r2SCAN+rVV10 gives monoclinic platinum tin telluride PtSnTe₄ (P2/m) a plasma energy of 2.40 eV, a root mean square (RMS) electron velocity on the Fermi surface of 5.21 ×10⁵ m/s, a product of resistivity and mean free path of 48.0 ×10⁻¹⁶ Ω m², a ħω_p,min of 2.13 eV, a maximum Drude plasma frequency of 2.72 eV and a resistivity scaling figure of merit ρλ for the best axis of 37.8 ×10⁻¹⁶ Ω m².
r2SCAN predicts that HfNi2Zn (Fm-3m) has a plasma energy of 5.24 eV, a root mean square (RMS) electron velocity on the Fermi surface of 4.98 ×10⁵ m/s and a product of resistivity and mean free path of 9.19 ×10⁻¹⁶ Ω m².